DFT results

orthorhombic platinum silicide (space group Pnma), Ga$_{Si}$, with 25% gallium | revPBE | average DOS within approximately ±0.4 eV of the Fermi level 0.213 states/eV per atom
CsSrBr$_3$ (cesium strontium bromide) (space group Pnma) | HSE06@PBE | computed VBM–CBM gap 5.83 eV